First-principles data

r2SCAN gives Bi substituting for Sn in Au7AgIn2Sn2 (space group C2/m) (1 in 4) (remark: doubtful) a density of states within about 0.4 eV of the Fermi level of 0.346 states/eV per atom.
OFR2 predicts that cubic ZrIrCo$_{4}$ (space group No. 216) has a density of states within about 0.4 eV of the Fermi level of 1.200 states/eV per atom, a spin polarisation near the Fermi level of -60.52 % and a largest spin moment on one atom of 1.545 μB.
r2SCAN gives a Zr dopant on a Ti site (ZrTi) in C11b Ti$_{2}$Pd (substitution level 1/18) a density of states within about 0.4 eV of the Fermi level of 0.698 states/eV per atom.
mBEEF predicts that a neutral Hf vacancy defect (VHf) in cubic HfCoNi$_{4}$ (space group No. 216) (24-atom supercell) has a density of states within about 0.4 eV of the Fermi level of 0.864 states/eV per atom, a spin polarisation near the Fermi level of -51.53 %, a net spin moment of the cell of 13.8 μB and a largest spin moment on one atom of 2.109 μB.